Calculated properties

Sr2HoMoO6 (space group P21/c) by r2SCAN+U -> single-crystal elastic constant C11 233 GPa, single-crystal elastic constant C12 128 GPa, single-crystal elastic constant C13 98.1 GPa, single-crystal elastic constant C22 228 GPa, single-crystal elastic constant C23 85.8 GPa, single-crystal elastic constant C33 266 GPa
CaZr2F10 (calcium zirconium fluoride) (space group C2/c) by DFT (r2SCAN) -> single-crystal elastic constant C44 13.4 GPa, single-crystal elastic constant C55 63.5 GPa, single-crystal elastic constant C66 17.0 GPa, single-crystal elastic constant C15 -6.7 GPa, single-crystal elastic constant C25 15.2 GPa, single-crystal elastic constant C35 -11.9 GPa
Ni5Cu3Zn3 (space group P1) by DFT (r2SCAN) -> single-crystal elastic constant C24 9.9 GPa, single-crystal elastic constant C25 -15.2 GPa, single-crystal elastic constant C26 29.3 GPa, single-crystal elastic constant C34 5.7 GPa, single-crystal elastic constant C35 34.3 GPa, single-crystal elastic constant C36 -9.4 GPa
PdAg2 intermetallic (space group C2/m) by DFT (r2SCAN) -> single-crystal elastic constant C11 166 GPa, single-crystal elastic constant C12 108 GPa, single-crystal elastic constant C13 107 GPa, single-crystal elastic constant C22 200 GPa, single-crystal elastic constant C23 78.0 GPa, single-crystal elastic constant C33 192 GPa
NbPt6In (space group P4/mmm) by DFT (r2SCAN) -> single-crystal elastic constant C11 339 GPa, single-crystal elastic constant C12 194 GPa, single-crystal elastic constant C13 188 GPa, single-crystal elastic constant C33 325 GPa, single-crystal elastic constant C44 99.8 GPa, single-crystal elastic constant C66 116 GPa
CaZrZn intermetallic (space group I4/mmm) by DFT (r2SCAN) (remark: elastically unstable) -> single-crystal elastic constant C11 76.3 GPa, single-crystal elastic constant C12 20.9 GPa, single-crystal elastic constant C13 26.0 GPa, single-crystal elastic constant C33 86.2 GPa, single-crystal elastic constant C44 -29.9 GPa, single-crystal elastic constant C66 27.6 GPa
Ca2TiVO6 (space group C2/m) by r2SCAN+U -> single-crystal elastic constant C11 343 GPa, single-crystal elastic constant C12 100 GPa, single-crystal elastic constant C13 152 GPa, single-crystal elastic constant C22 327 GPa, single-crystal elastic constant C23 113 GPa, single-crystal elastic constant C33 318 GPa
IrLa4SSe2 (space group P2/m) by r2SCAN+rVV10 -> single-crystal elastic constant C46 15.6 GPa
HfIrPtZn intermetallic (space group I-4m2) by DFT (r2SCAN) -> single-crystal elastic constant C11 275 GPa, single-crystal elastic constant C12 179 GPa, single-crystal elastic constant C13 183 GPa, single-crystal elastic constant C33 312 GPa, single-crystal elastic constant C44 105 GPa, single-crystal elastic constant C66 142 GPa
YCu5Al7 (space group Imm2) by DFT (r2SCAN) -> single-crystal elastic constant C44 78.9 GPa, single-crystal elastic constant C55 80.0 GPa, single-crystal elastic constant C66 79.6 GPa
MgSiTeO6 (space group P-31c) by DFT (r2SCAN) -> single-crystal elastic constant C11 377 GPa, single-crystal elastic constant C12 141 GPa, single-crystal elastic constant C13 56.6 GPa, single-crystal elastic constant C33 188 GPa, single-crystal elastic constant C44 64.2 GPa, single-crystal elastic constant C15 -2.6 GPa
BaAgAu2Si (barium silver gold silicide) (space group P4/mmm) by DFT (r2SCAN) -> single-crystal elastic constant C11 106 GPa, single-crystal elastic constant C12 53.8 GPa, single-crystal elastic constant C13 32.7 GPa, single-crystal elastic constant C33 142 GPa, single-crystal elastic constant C44 2.6 GPa, single-crystal elastic constant C66 7.6 GPa